Computed values

With GGA-PBEsol, we obtain for PGaSO6 (space group P312) (remark: without LO-TO splitting) a highest optical phonon frequency at Γ of 682 cm⁻¹.

With r2SCAN0, we obtain for zinc(II) oxide (space group P6₃mc) (+1% biaxial strain in the (11-20) plane) a calculated energy gap of 3.42 eV. When unstrained ZnO (phase not stated) is measured, the band gap is 3.2 eV (near room temperature).

Calculations on calcium tungsten oxide (space group P2/c) with DD-PBE0+SOC yield a calculated energy gap of 5.78 eV.

With r2SCAN+D4, we obtain for Ca3MgAs2N6 (space group P1) a m_e* of 0.35 m₀.

With rVV10, we obtain for Ga₃In₃SSe₂Te₃ (space group P1) a V/N of 29.5 A^3/atom.

Calculations on AuCo (space group P4/nmm) with EAM (force field) yield a lowest Γ-point phonon frequency excluding acoustic modes (imaginary reported as negative) of 72.41 cm⁻¹.

With HSE06 hybrid DFT, we obtain for Y2InS (space group R-3m) (on the lattice of Sc2InS) a calculated energy gap of 0.00 eV.

Calculations on Lu₂MgO₆Rh (space group R3̄) with r2SCAN meta-GGA yield a lowest Γ-point phonon frequency excluding acoustic modes (imaginary reported as negative) of 101.6 cm⁻¹.

Calculations on Fe₃Mn₂Pt (space group Cmmm) with GGA-PBEsol (remark: doubtful) yield a V/N of 11.4 A^3/atom.

Calculations on GePd₅Si₄ (space group P4/mmm) with HSE06 hybrid DFT (remark: doubtful) yield a D(E) averaged from about 0.2 eV below to about 0.2 eV above E_F of 0.288 states/eV per atom.

Calculations on CaInMgZn₂ (space group I4̄m2) with GGA-PBEsol yield an enthalpy of formation of -0.25 eV atom⁻¹.

Calculations on cadmium metaborate (space group Cccm) (+0.8% uniaxial strain along [100]) with DFT-LDA yield a calculated energy gap of 2.94 eV.